SevenNet-l3i5 (machine-learned potential) gives rhombohedral lanthanum lead tin oxide La₂PbSnO₆ in #148 a volume per atom of 16.6 Å^3/atom.
DFT (PBEsol) predicts that trigonal gallium aluminum phosphide GaAlP₂ in #156 (at p = 2 GPa) has a volume per atom of 19.8 Å^3/atom.